Calculated properties

We ran r2SCAN on La4GeS2 in Cmcm and found that its formation energy is -1.67 eV/atom.